{"compound": "Na2NiO2", "space_group": "Immm, orthorhombic", "method": "GGA-PBEsol", "relative total energy (P-3m1 phase taken as zero) [meV atom⁻¹]": -305.5}
{"compound": "ordered Ta0.875Nb0.125C", "space_group": "C2/m, monoclinic", "method": "GGA-PBE", "lowest optical-branch frequency at the BZ center (negative for an imaginary mode) [1/cm]": 83.55}
{"compound": "HfSSe", "system": "two-dimensional structure", "method": "HSE", "remark": "doubtful", "VBM depth below vacuum [eV]": 6.1}
{"compound": "wurtzite indium antimonide", "method": "r²SCAN", "elastic modulus C44 [GPa]": 18.05, "Poisson's ratio (Hill)": 0.283, "Vickers hardness (empirical model) [GPa]": 3.334, "polycrystalline longitudinal sound velocity [km/s]": 3.615, "isotropic aggregate V_S [km/s]": 1.990, "θ_D from elastic constants [K]": 201.4, "experimental value": "InSb (F-43m): microindentation hardness 225 kgf/mm², longitudinal speed of sound 3.8 km/s, transverse speed of sound 1.91 km/s (293 K); InSb (sphalerite, F-43m): Poisson's ratio 0.27; InSb (zincblende, F-43m): Debye temperature 203 K (300 K)"}